With optB88-vdW//r²SCAN+rVV10, we obtain for the reaction [C4H9S]* + NiCp2 → C5H5* + [C4H9S]Ni(C5H5) (NiCp2 = bis(cyclopentadienyl)nickel) at a full inhibitor layer of butanethiol (bound by BuSH → C4H9S* + ½ H2; 5.6 per nm²) on pristine TiN(100) (1.78 nm² of surface per supercell) (remark: not checked against measurements; from a constrained structure, not a true saddle; the reference layer relaxed to a lower form) a ΔE‡ relative to the separated reactants of 4.84 eV and an activation barrier from the adsorbed state of 5.38 eV.
Calculations on the reaction O-H* + Si(nPr)Cl3 → O-Si(nPr)Cl2* + HCl (Si(nPr)Cl3 = trichloro(propyl)silane) on amorphous Al2O3 with 7.2 OH/nm² (1.11 nm² of surface per supercell) with HSE06-D3(BJ)//r²SCAN+rVV10 (remark: r2SCAN+rVV10 missed its lab check on barriers; a lower path may exist; an adduct forms first, over the path's highest saddle; one patch of a glass that a learned potential made; other bonds change too; the slab has a lower form) yield a transition-state energy (relative to the separated reactants, after an earlier step) of -0.90 eV.
Calculations on the reaction O-H* + InCp → O-In* + CpH (InCp = (cyclopentadienyl)indium) at a full inhibitor layer of (dimethylamino)trimethylsilane (bound by SiMe3(NMe2) + H* → SiC3H9* + C2H7N; 2.5 per nm²), less one molecule per cell, on amorphous HfO2 with 6.7 OH/nm² (1.19 nm² of surface per supercell) with r²SCAN+rVV10 (remark: not checked against measurements; one patch of a glass that a learned potential made) yield a ΔE‡ relative to the separated reactants of 0.04 eV, an activation barrier from the adsorbed state of 0.78 eV, an E_TS(inhibited) − E_TS(uninhibited), each at its best site of 0.14 eV, a reaction energy before product desorption, relative to the separated reactants of -0.57 eV and a reaction energy to the fully separated products, referenced to the separated reactants of -0.07 eV.
Calculations on the reaction [C8H18O3P]H* + HfCp(NMe2)3 → [C8H18O3P]Hf(C5H5)(NMe2)2* + HNMe2 (HfCp(NMe2)3 = (cyclopentadienyl)tris(dimethylamido)hafnium) at a full inhibitor layer of octylphosphonic acid (bound by OctPO3H2 → PC8H18O3* + ½ H2; 5.7 per nm²) on pristine Ru(0001) (1.57 nm² of surface per supercell) with optB88-vdW//r²SCAN+rVV10 (remark: not checked against measurements; a lower path may exist; a structure isn't fully relaxed; an inhibitor lifts off the surface, over an unknown barrier; from a constrained structure, not a true saddle) yield a ΔE‡ relative to the separated reactants of 11.27 eV and an activation barrier from the adsorbed state of 11.96 eV.
With r²SCAN+rVV10, we obtain for the reaction [C4H9S]* + Mo(NtBu)2(NMe2)2 → NMe2* + [C4H9S]Mo(NtBu)2(NMe2) (Mo(NtBu)2(NMe2)2 = bis(tert-butylimido)bis(dimethylamido)molybdenum) at a full inhibitor layer of butanethiol (bound by BuSH → C4H9S* + ½ H2; 6.1 per nm²) on pristine W(110) (1.48 nm² of surface per supercell) (remark: not checked against measurements; an inhibitor lifts off the surface, over an unknown barrier; from a constrained structure, not a true saddle) a ΔE‡ relative to the separated reactants of 8.23 eV and an activation barrier from the adsorbed state of 8.81 eV.
With r²SCAN+rVV10, we obtain for the reaction [C4H9S]* + MoF6 → F* + [C4H9S]MoF5* at a full inhibitor layer of butanethiol (bound by BuSH → C4H9S* + ½ H2; 5.9 per nm²) on pristine Mo(110) (1.54 nm² of surface per supercell) (remark: not checked against measurements; from a constrained structure, not a true saddle; the top may be a constrained point on the way into the layer) a ΔE‡ relative to the separated reactants of 0.09 eV.
With optB88-vdW//r²SCAN+rVV10, we obtain for the reaction HfCl4 → HfCl3* + Cl* at a full inhibitor layer of butylphosphonic acid (bound by BuPO3H2 → PC4H10O3* + ½ H2; 4.8 per nm²), less one molecule per cell, on bare Pt(111) (1.67 nm² cell) (remark: not checked against measurements; an unconfirmed saddle; the reference layer relaxed to a lower form) a ΔE‡ relative to the separated reactants of -1.39 eV, an activation barrier from the adsorbed state of 0.95 eV and an E_TS(inhibited) − E_TS(uninhibited), each at its best site of -0.17 eV.
With optB88-vdW//r²SCAN+rVV10, we obtain for the reaction Mo(PhEt)2 → C16H19Mo* + H* (by C-H scission; Mo(PhEt)2 = bis(ethylbenzene)molybdenum) on amorphous WO3 with 4.1 OH/nm² (model of the native oxide on W) (1.46 nm² of surface per supercell) (remark: r2SCAN+rVV10 missed its lab check on barriers; a lower path may exist; one patch of a glass that a learned potential made) a ΔE‡ relative to the separated reactants of 1.32 eV.
Calculations on the reaction Ru(EtCp)* + H2 → RuH(EtCp)* + H* (with that H on an atom that held the fragment) on hydroxylated monoclinic ZrO2(-111), with 4.5 bridging OH per nm², carrying the product of O-H* + Ru(EtCp)(dmpd) → O-Ru(EtCp)* + Hdmpd (1.33 nm² of surface per supercell) with rev-vdW-DF2//r²SCAN+rVV10 (remark: not checked against measurements; a barrierless path may exist; the reference surface relaxed to a lower form; the surface rearranged as it relaxed) yield a ΔE‡ relative to the separated reactants of 0.37 eV and a largest barrier from a minimum on the path itself of 0.62 eV.
Calculations on the reaction [C4H9S]* + Ru(tmm)(CO)3 → [C4H9S]Ru(tmm)(CO)2* + CO (Ru(tmm)(CO)3 = tricarbonyl(trimethylenemethane)ruthenium) at a full inhibitor layer of butanethiol (bound by BuSH + OH* → C4H9S* + H2O; 4.1 per nm²), less one molecule per cell, on amorphous MoO3 with 4.1 OH/nm² (model of the native oxide on Mo) (1.46 nm² of surface per supercell) with HSE06-D3(BJ)//r²SCAN+rVV10 (remark: not checked against measurements; from a constrained structure, not a true saddle; one patch of a glass that a learned potential made) yield a ΔE‡ relative to the separated reactants of 1.23 eV and an activation barrier from the adsorbed state of 1.94 eV.
With optB88-vdW//r²SCAN+rVV10, we obtain for the reaction HfCl4 → HfCl3* + Cl* at a full inhibitor layer of phenylphosphonic acid (bound by PhPO3H2 → PC6H6O3* + ½ H2; 4.7 per nm²), less one molecule per cell, on pristine Cu(111) (1.48 nm² of surface per supercell) (remark: not checked against measurements; the inhibitors move aside, over an unknown barrier; the top may be a constrained point on the way into the layer) a ΔE‡ relative to the separated reactants of -0.34 eV and an E_TS(inhibited) − E_TS(uninhibited), each at its best site of 0.36 eV.
With HSE06-D3(BJ)//r²SCAN+rVV10, we obtain for the reaction O-H* + Ru(EtCp)2 → O-Ru(EtCp)* + EtCpH (Ru(EtCp)2 = bis(ethylcyclopentadienyl)ruthenium) at a full inhibitor layer of benzoic acid (bound by PhCOOH + OH* → C7H5O2* + H2O; 3.4 per nm²) on amorphous SiO2 with 4.1 OH per nm² (1.45 nm² cell) (remark: not checked against measurements; from a constrained structure, not a true saddle; one patch of a glass that a learned potential made; the slab has a lower form) a ΔE‡ relative to the separated reactants of 6.61 eV and an activation barrier from the adsorbed state of 7.45 eV.